Calculated properties

At the DFT (LDA) level, polar orthorhombic (Pca21) HfO2 with Mg on 3.12% of the cation sites and Nb on 6.25% of the cation sites (stress-free, one quasi-random Hf29Nb2MgO64 cell, single domain, axis 1 the long one and 3 along the polarization as counted from fluorite) (remark: not checked against measurements) shows an elastic tensor component C44 of 93 GPa, an elastic tensor component C55 of 98 GPa and an elastic tensor component C66 of 138 GPa.
At the optB88-vdW//rev-vdW-DF2 level, HI* → H* + I* on tetragonal MoSi2(110) (Mo/Si-terminated) (remark: the same calculation in rev-vdW-DF2 missed its lab check) shows an Ea from the adsorbed reactant of 0.13 eV and a transition-state energy referenced to the vapour-phase reactant of -0.68 eV.
According to harmonic transition-state theory on RPBE//rev-vdW-DF2, the reaction SiH2I2* → SiH2I* + I* on Si-terminated IrSi(011) (axes b < a < c) precovered with 7.6 Si per nm² (periodic surface cell of 1.57 square nanometres) (remark: DFT didn't follow the whole path; the reactant is unbound in this method, so this means little) has a log10 kf(200 °C) in s⁻¹ of 9.8, a log10 kf(300 °C) in s⁻¹ of 10.2 and a log10 kf(400 °C) in s⁻¹ of 10.5.
According to harmonic transition-state theory on optB88-vdW//rev-vdW-DF2, the reaction Ni(CH2CHCH2)(Cp)* → Ni(CH2CHCH2)* + (Cp)* on Ni-terminated δ-Ni2Si(100) (axes b < a < c) (remark: the same calculation in rev-vdW-DF2 missed its lab check on barriers; an adsorbate's ring lies on the surface, and has nearly left its metal; the saddle has no imaginary mode on a rigid slab) has a log10 kf(200 °C) in s⁻¹ of 10.8, a log10 kf(300 °C) in s⁻¹ of 11.2 and a log10 kf(400 °C) in s⁻¹ of 11.6.
According to r2SCAN molecular dynamics, one impact of a neutral 50 eV Xe atom on clean monoclinic HfO2(-111) surface (incidence ⊥ surface, O 0.80 Å off the incident axis at depth 1.2 Å, Hf 1.59 Å off it at depth 1.2 Å, slab T = 0 K, depth from the top host atom (+ below, − above)) (remark: one trajectory, not a mean) has a projectile depth in the 45.7 fs snapshot of 0.22 Å, a projectile depth in the 51.6 fs snapshot of 0.51 Å, a projectile depth in the 126.6 fs snapshot of 2.08 Å, a projectile depth in the 252.4 fs snapshot of 1.48 Å, a projectile depth in the 404.6 fs snapshot of -0.86 Å and a projectile depth in the 494.6 fs snapshot of -2.78 Å.
At the ωB97X-D3(BJ) level, the abstraction WO2Cl2(g) + SiCl3(g) → WO2Cl(g) + SiCl4(g) shows a S(products) − S(reactants) at 298 K and 1 bar of -4.0 J/(mol K) and a zero-point energy difference (products minus reactants) of 0.2 kJ mol⁻¹.
According to r2SCAN+rVV10//rev-vdW-DF2, the reaction Al(CH3CH(CH2)CH3)2(Cp)* → Al(CH3CH(CH2)CH3)2* + (Cp)* on Al/Cu-terminated θ-CuAl2(101) (remark: the same calculation in rev-vdW-DF2 missed its lab check; only an estimate, as no saddle converged) has an Ea from the adsorbed reactant of 0.38 eV and a transition-state energy referenced to the vapour-phase reactant of -1.23 eV.
According to r2SCAN on HSE06 geometries, a pair made of carbon-site fluorine and silicon-site vanadium in 4H-SiC (4H polytype, charge -1, spin 3/2, on the hexagonal site of Si and the quasi-cubic site of C, about Cs symmetry, nucleus: Si with 4 C at 1.84 to 1.91 Å, 3.17 Å from the atom with the most spin, mean of 2 alike) has an integrated spin magnetization in the atom's Voronoi volume of 0.013 electrons.
According to DD-RSH-CAM, phosphorus-site silicon (Si_{P}) in ordered In0.5Al0.5P in P-4m2 (remark: this method missed its lab check) has a (0/−1) charge transition level above the VBM of 0.74 eV and a (0/−1) charge transition level below the CBM of 1.63 eV.
At the DFT-r2SCAN level, cation–anion codoped Pca2₁ Hf0.5Zr0.5O2 (Al on 3.12% of cation sites, H on 1.56% of anion sites) (unstressed, a single quasi-random Zr16Hf15AlO63H supercell, uniform P reversal in which polar and spacer layers trade places) (remark: not checked against measurements) shows an energy of the polarization-reversed state with respect to the starting state, for a fixed dopant arrangement of 17.4 meV per formula unit and a Ps along c (ΔP/2) of 49.7 μC cm⁻².
According to r2SCAN+rVV10, a T-phase (P42/nmc) ZrO2 (001) film with 6 layers of metal ions and vacuum on both sides (Miller indices refer to a 3.6 × 3.6 × 5.2 Å cell, 2×1 supercell, clean surfaces) (remark: not checked against measurements; it may have no barrier to the lower form; only metastable) has an E_surf (mean of both faces) of 1.65 J m⁻², an energy with respect to the bulk monoclinic (P21/c) phase of 503.9 meV per cation, an E − E_min (E_min: lowest energy found for this film) of 5 meV per cation and a magnitude of the vacuum-level step across the film of 0.00 eV.
At the DFT-r2SCAN level, Be-doped SiGe (F-43m, 7.3×10²⁰ cm⁻³, 3.12% of Ge sites substituted) (periodically doped ordered alloy, neutral impurities, r2SCAN cell parameters from before doping) (remark: not checked against measurements) shows an average relative change in lattice parameter for an unconstrained cell of -0.238 %, a fractional lattice constant change divided by dopant number density of -3.25 Å3 and a computed shift in band-gap energy when only the dopants' lattice strain is included of -0.011 eV.
At the level of a mean-field microkinetic model on optB88-vdW//rev-vdW-DF2 (worse than guessing on published processes), thermal ALD of Ti5Si3 on Si/Ti-terminated Ti5Si3(0001) from Ti(CH3)2Cp2, then SiH4 (doses: 10 Pa for 2 s then 100 Pa for 10 s, with 5 s purges) (remark: this model missed its lab check; the model has no sink for the precursor's carbon, so any that stays limits growth; no growth of Ti5Si3, with solid SiC favoured; that may be false, as this functional puts deposition too far uphill) shows a net growth per cycle of silicon at a deposition temperature of 300 °C of 0.00 atoms/nm², a net growth per cycle of titanium at a deposition temperature of 300 °C of 0.00 atoms/nm², a net growth per cycle of silicon at a deposition temperature of 400 °C of 0.00 atoms/nm² and a net growth per cycle of titanium at a deposition temperature of 400 °C of 0.00 atoms/nm².
According to HSE06//r2SCAN+rVV10, initially bare α-MoO3(010), after adsorbing 1.5 HBr per nm² (1.29 nm² cell) (remark: the slab may be too thin) has a change in vacuum level on surface modification, aligned to the potential in the slab interior of 0.01 eV.
According to r2SCAN+rVV10, the band of the Si-Cl stretch of Cl bonded to Si (one mode per cell) at the reacting site after the step SiH3Cl(g) → SiH2Cl* + H* (at neighbouring atoms of two dimers in one row (bare Si and bare Ge)) on clean Si(001)-2×1 (2.4 nm² cell) (remark: the product may have lower forms) has an average length of the stretching bonds of 2.058 Å and a bond-projected interatomic force constant in Cartesian coordinates of 14.7 eV/Å².
According to RPBE-D3//r2SCAN+rVV10, ZnEt2 adsorbed on amorphous Si3N4 with 4.3 F and 4.3 NH per nm² (adsorbed as the whole molecule, 0.86 per square nanometre) (remark: not checked against measurements; one small patch, and a learned potential made the glass; the surface is metastable, as it has a lower form) has a ΔE_ads (negative means binding) of -0.73 eV.
According to PBEsol on HSE06 geometries, the iron–germanium complex (Fe_{Ga}–Ge_{Ga}) in GaN (charge +1, spin 5/2, about Cs symmetry, nucleus: Fe with 4 N at 1.95 to 2.01 Å, part of the defect and with the most spin) (remark: transition-metal guests' couplings missed their lab check; the orbital term is left out, and may be large) has an A_iso(⁵⁷Fe) of -11.1 MHz and a ⁵⁷Fe dipolar hyperfine parameter A_dip (A∥ = A_iso + 2A_dip) of 0.08 MHz.
At the rev-vdW-DF2 level, HCl adsorbed on Si-terminated Mo3Si(110) precovered with 11.8 O per nm² (1.35 nm² cell) (remark: the surface itself rearranges; an adsorbed state may be short-lived; the layer has a lower arrangement that the search missed) shows a Cl–H bond length in the adsorbate of 1.35 Å.
According to r2SCAN ΔSCF on r2SCAN+rVV10 geometries, a surface O atom (bonded to H and 2 Ti; 1.0 Å below the adsorbate-free surface's top heavy atom) beside the adsorbed product of the step O-TiBr3* + H2O → O-TiBr2(OH)* + HBr (earlier: TiBr4 binds at O-H and loses Br as HBr) on hydroxylated anatase TiO2(001), with 4.7 terminal OH per nm² (coverage 0.78 per nm²) (remark: its lab check passed, but had no case like this; the real surface's full reconstruction is left out; the product may have lower forms) has an EB(O 1s) (adsorbate-free surface E_vac = 0, calibrated to one experimental line) of 537.05 eV, an O 1s core-level shift with respect to the substrate line of 1.39 eV, an initial-state term of ΔEB(O 1s) relative to the substrate line of 0.23 eV and a ΔBE_final(O 1s) vs. substrate peak of 1.16 eV.
At the rev-vdW-DF2 level, the reaction MoH2Cp2* → MoH2(Cp)* + (Cp)* on Mo(321) precovered with 1.8 (Cp) per nm² (periodic surface cell of 1.67 square nanometres) (remark: this method missed its lab check on clean surfaces' barriers; the barrier may be far too high, as the path may not begin at the reactant's lowest pose; any barrier to entering the layer is left out) shows a transition-state energy referenced to the vapour-phase reactant of -2.84 eV.
At the HSE06 on r2SCAN geometries level, an O atom (bonded to 2 In and 2 Zn; 3.16 Å from the defect) at interstitial H (charge -1; as H on metal; nearest metals Zn at 1.6 Å, In at 2.3 Å, In at 2.6 Å, Zn at 3.7 Å and Ga at 3.7 Å) in amorphous In-Ga-Zn-O (In:Ga:Zn = 3:1:1) (remark: such values missed their lab check; a learned potential made the glass; usually not the lowest form at this charge; includes a lasting rearrangement of the glass) shows a ¹⁷O quadrupole coupling constant (C_Q) of 2.60 MHz.
At the LAK on r2SCAN geometries level, an O atom (bonded to 4 In at 2.12 to 2.26 Å) in a-InGaO (In:Ga = 2:1) (pristine, quenched model 7) (remark: such values missed their lab check; a learned potential made the glass) shows a ¹⁷O quadrupole coupling constant (C_Q) of 4.54 MHz.
According to DFT-HSE06, gold at a substitutional site (Au_{C}) in C in Fd-3m (charge -1, spin 1, about C3v symmetry, nucleus: C with 4 C at 1.48 to 1.57 Å, 2.55 Å from the atom with the most spin, mean of 3 alike) has an isotropic ¹³C hyperfine coupling constant of 5.34 MHz, a dipolar part of the ¹³C hyperfine interaction, (A∥ − A_iso)/2 of 0.74 MHz, an integrated spin magnetization in the atom's Voronoi volume of 0.015 electrons, a s contribution to the site's PAW-sphere spin magnetisation of 0.001 electrons and a p-orbital spin population in the atom's PAW sphere of 0.004 electrons.
At the r2SCAN with a full core hole level, the O atom (of those within 4 Å) whose 1s level changes most at an O vacancy (charge 0) in a-InZnO (In:Zn = 1:1) (remark: such values missed their lab check; a learned potential made the glass; some sites may ionize in a larger cell; some sites aren't minima in HSE06; some sites include a lasting rearrangement of the glass) shows a standard deviation (1σ) of the O K-edge absorption centroid shift over 25 sites of 0.15 eV, a mean O K-edge XAS centroid shift for the 10 sites bonded to 2 In and 2 Zn, relative to the same atom in the defect-free structure of -0.10 eV, a mean O K-edge XAS centroid shift for the 3 sites bonded to 3 In and 1 Zn, relative to the same atom in the defect-free structure of 0.05 eV and a mean O K-edge XAS centroid shift for the 7 sites bonded to 1 In and 3 Zn, relative to the same atom in the defect-free structure of -0.08 eV.